Computed values

Ac2SnAt2, As substitutional on Sn (As_Sn) in a sheet, substituted fraction x = 1/7 by HSE06 hybrid DFT (remark: doubtful: the k-mesh, or the interpolation on it, may be too coarse) -> cell spin magnetic moment 1 μB, maximum spin magnetic moment on a single atom 0.047 μB
GeSiN2O (Pmm2), neutral Ge vacancy (V_Ge), 40-atom simulation cell by TASK -> cell spin magnetic moment 3.99 μB, maximum spin magnetic moment on a single atom 0.759 μB